DFT results

PET-OMAD-S (machine-learned potential) predicts that ZrNiCuAl in F-43m has an incompressibility of 139 GPa.
PBEsol predicts that MgVO$_2$ in C2/m has an incompressibility of 164 GPa.
PET-OMAD-S (machine-learned potential) predicts that Cd$_3$BiBr$_2$Cl in Pm has an incompressibility of 17 GPa.
PET-OMAD-S (machine-learned potential) predicts that SrSi$_2$ in P-3m1 has an incompressibility of 55 GPa. When SrSi2 (SrSi2 type, P4332) is measured, the bulk modulus is 50.3 GPa.
MACE-MPA-0 (machine-learned potential) predicts that YCuGa$_5$ in P4/mmm has an incompressibility of 70 GPa.
EAM (force field) predicts that Ta$_2$CuPdAl$_2$ in C2/m (remark: doubtful: it relaxed to a cell whose proportions differ from the given one's by over 8%) has an incompressibility of 135 GPa.
PBEsol predicts that Mg$_3$Ag$_2$Zn in Cmmm has an incompressibility of 67 GPa.
PET-MAD-S 1.6 (machine-learned potential) gives Nb$_2$WSi$_6$ in C222 an incompressibility of 180 GPa.
SevenNet-0 (machine-learned potential) gives Ta$_2$VPd$_9$ in P-3m1 an incompressibility of 184 GPa.
PET-OMat-S (machine-learned potential) predicts that K2Na2STe in P4mm has an incompressibility of 19 GPa.
PBEsol predicts that Ga$_2$AlB$_2$N$_5$ in R3m has an incompressibility of 233 GPa.
PET-OMat-S (machine-learned potential) gives ZrMoN in P4/nmm an incompressibility of 230 GPa.
PET-OMat-S (machine-learned potential) gives Ni$_2$GaSi in P4/mmm an incompressibility of 156 GPa.
MACE-MPA-0 (machine-learned potential) predicts that SrAgZn$_2$In in Imm2 has an incompressibility of 42 GPa.
HSE06 predicts that LaRu$_2$Si$_2$N in I4/mmm has an incompressibility of 189 GPa.
PET-OMAD-S (machine-learned potential) gives HfIrAuIn in F-43m an incompressibility of 172 GPa.
PBEsol gives YScIn$_2$N$_4$ in P4/mmm an incompressibility of 178 GPa.
HSE06 predicts that NbCuZn$_2$ in P4/mmm has an incompressibility of 129 GPa.
PET-OMat-S (machine-learned potential) gives Sc3Sb2Se in P-3m1 an incompressibility of 68 GPa.
PBEsol gives Cs$_2$RuBr$_2$Cl$_4$ in I4/mmm an incompressibility of 12 GPa.
PBEsol predicts that LaCd$_2$SnGe in I4mm has an incompressibility of 65 GPa.
HSE06 gives LiCa$_4$Ga$_3$N$_6$ in Im-3m an incompressibility of 66 GPa.
PET-OMAD-S (machine-learned potential) predicts that LuAlB$_2$O$_6$ in R-3 has an incompressibility of 155 GPa.
SevenNet-0 (machine-learned potential) gives Zr2AuCd in P4mm an incompressibility of 95 GPa.